First-principles data

amorphous ternary oxide containing indium and zinc in a mole ratio of 1 to 2, O atom (neighbours Zn at 1.91 Å (which has 4 O), Zn at 1.93 Å (4 O), In at 2.15 Å (5 O); 3.14 Å from the defect) at an O vacancy (charge +2; the missing O was bonded to 1 In and 3 Zn; nearest metals Zn at 2.5 Å, In at 2.8 Å, Zn at 2.9 Å, Zn at 3.0 Å and Zn at 3.1 Å), broadening = 1 eV, energy calibrated to expt. ZnO peak by LAK with a full core hole on r²SCAN geometries (remark: such values missed their lab check; a learned potential made the glass) -> O K-edge absorption onset at a cross section of 0.25 Mb 530.88 eV, O K-edge XAS centroid (528–548 eV) 538.61 eV, 1st peak energy in O K-XANES (of 3 peaks) 534.0 eV, energy of the 2nd of 3 maxima in the oxygen K-edge X-ray absorption spectrum 539.6 eV, position of the 3rd of 3 oxygen K-edge X-ray absorption peaks 544.7 eV
aqueous cleavage of the Si-Si bond of SiH-Si at a corner of a ten-atom cage cut from silicon and capped with H, as on a (111) face (a cluster model of silicon) by F⁻ with NH4⁺, 3 additional explicit water molecules, 1 M preassociated etchant, direct pathway without adduct formation by ωB97M-V/C-PCM//B3LYP-D4 (remark: this method missed its lab check) -> relative Gibbs energy of the pre-reactive complex (25 °C, separated reactants as zero) 38.3 kJ mol⁻¹, intermediate free energy referenced to the free reactants (bond broken, entering group bonded to the centre, 25 °C) 95.2 kJ mol⁻¹, G(TS2) − G(separated reactants) for the Si–O bond-forming and H-transfer step at 25 °C 111.8 kJ mol⁻¹, Gibbs free energy change from the separated reactants to the product complex at 25 °C -4.9 kJ mol⁻¹
MoSi2 [I4/mmm], cleavage through a sheet of Sb on Si sites in the (001) plane, C11b structure, 2.44 Sb per nm² or 1 per 4 primitive cells of the plane, neutral cell, cut between atomic planes 1.33 Å apart, with Si outermost on both sides, with Sb on the relaxed surface after cleaving by r2SCAN -> work function φ (of the face with Sb) 4.3 eV
reaction AlH(acac)* → Al(acac)* + H* on Al/Ru-terminated RuAl(110), acac: acetylacetonate by r²SCAN+rVV10//rev-vdW-DF2 (remark: the same calculation in rev-vdW-DF2 missed its lab check; the slab's lower magnetic state isn't used; the top lies below the separated reactants or products) -> intrinsic activation energy of the surface step, from the adsorbed reactant 0.13 eV
ordered Hf0.5Zr0.5O2 [Pc, #7], Ti–La complex (Ti_Hf–La_Zr), polar orthorhombic phase, Hf and Zr in alternate (001) planes, charge -2, spin 1/2, about C1 symmetry, nucleus: Zr with 7 O at 2.05 to 2.26 Å, 3.47 Å from the atom with the most spin by HSE06 (remark: hardly checked against measurements for such a metal; the isotropic part is numerically unsure by about 3 MHz; the isotropic part lacks core polarization) -> isotropic ⁹¹Zr HFCC -2.73 MHz
the gas-phase ligand exchange AlH(C2H5)(CH3) + Zn(C2H5)2 → AlH(C2H5)2 + Zn(C2H5)(CH3) by r²SCAN-D4//ωB97X-D3(BJ) (remark: not checked against measurements) -> ΔH_rxn at 298 K -1.3 kJ mol⁻¹
amorphous Si3N4 surface terminated with 4.3 NH2 and 4.3 NH per nm², etch step (*N)3Si(NH2) + HF(g) + NH3(g) → (*N)3SiF + NH3(g) + NH3(g) (HF replacing NH2, with NH3 as the proton's relay), reacting Si initially has N nearest neighbors at 1.73, 1.73, 1.79 and 1.79 Å and loses its bond to the one at 1.73 Å, 1.16 nm² cell by r²SCAN+rVV10 (remark: its edge-sharing tetrahedra may be unusually reactive; one patch of a glass that a learned potential made; one site of one small amorphous model; the surface is metastable, as it has a lower form) -> ΔZPE of reaction (isolated reactants to isolated products) 0.03 eV
amorphous ternary oxide containing indium and zinc in a mole ratio of 2 to 1, O atom (bonded to 2 In and 2 Zn; to 2 In and 1 Zn without the defect; 3.12 Å from the defect) at interstitial H (charge -1; as H on metal; nearest metals Zn at 1.6 Å, Zn at 2.2 Å, Zn at 2.7 Å, In at 2.8 Å and Zn at 3.0 Å) by HSE06 on r²SCAN geometries (remark: such values missed their lab check; a learned potential made the glass; usually not the lowest form at this charge; includes a lasting rearrangement of the glass) -> oxygen-17 quadrupolar coupling C_Q 4.16 MHz